{"formula": "wurtzite gallium nitride", "case": "complex of gallium-site lithium and gallium-site iron (Li(Ga)–Fe(Ga)), charge +1, spin 3, about Cs symmetry, nucleus: Ga with 4 N at 1.93 to 1.95 Å, 4.54 Å from the atom with the most spin, mean of 2 alike", "xc": "PBEsol on HSE06 geometries", "remark": "may be spin-contaminated; not a gapped ground state in this method", "e²qQ/h for ⁶⁹Ga [MHz]": 9.58, "Voronoi spin population of the atom [electrons]": 0.000}
{"formula": "InGaZnO4 (IGZO)", "sg": "P2/m, No. 10", "case": "complex of a zinc antisite on the gallium site and indium-site tungsten (Zn(Ga)–W(In)), Ga and Zn ordered in rows, charge +1, spin 1/2, on the In site with 6 O at a mean 2.19 Å, about C1 symmetry, nucleus: Ga with 5 O at 1.84 to 2.12 Å, 3.63 Å from the atom with the most spin", "xc": "DD-PBE0 on HSE06 geometries", "e²qQ/h for ⁶⁹Ga [MHz]": 29.1, "Voronoi spin population of the atom [electrons]": 0.003}
{"formula": "β-gallium(III) oxide", "sg": "C2/m, No. 12", "case": "gallium-site silver (Ag(Ga)), charge +1, spin 1/2, on the Ga site with 6 O at a mean 2.00 Å, about C1 symmetry, nucleus: Ga with 4 O at 1.83 to 1.85 Å, 1.85 Å from the atom with the most spin", "xc": "PBEsol on HSE06 geometries", "e²qQ/h for ⁶⁹Ga [MHz]": 12.7, "Voronoi spin population of the atom [electrons]": 0.003}